DFT results

[r2SCAN+rVV10] Sb_Si substitution at the coincidence-site-lattice interface between tetragonal MoSi2(110) and a graphene bilayer, one solute per 0.71 nm² of interface, 4:13 surface-cell match, rotation angle 13.9°, graphene under 2.1% and 1.8% in-plane strain (remark: not checked against measurements; an idealized interface, with no sites tried inside the graphene): free-surface segregation energy from a substitutional site in bulk MoSi2 (negative if bound) (solute on the graphene fracture surface) = 1.61 eV
[r2SCAN meta-GGA] S on the Si site at the tetragonal MoSi2(110)/N-terminated wurtzite AlN(000-1) coincidence interface, 0.71 nm² of interface per solute atom, surface cell ratio 4:9, relative rotation 0.1°, residual AlN strain -2.8% / -3.1% (remark: not checked against measurements; an idealized interface, with no sites tried inside the AlN; the conductor would break within itself first; the fracture surfaces are metastable): free-surface segregation energy from a substitutional site in bulk MoSi2 (negative if bound), solute on the MoSi2 fracture surface = -3.59 eV
[r2SCAN meta-GGA] Si-site S substitution at the coincidence interface joining tetragonal MoSi2(110) to Si-terminated 3C-SiC(111), 0.71 nm² of interface per solute atom, surface cell ratio 4:9, relative rotation 0.1°, residual SiC strain -2% / -2.3% (remark: not checked against measurements; an idealized interface, with no sites tried inside the SiC; includes a transfer of charge that parted faces wouldn't have): surface segregation energy from a substitutional site in bulk MoSi2 to the SiC fracture surface (negative if favorable) = -3.20 eV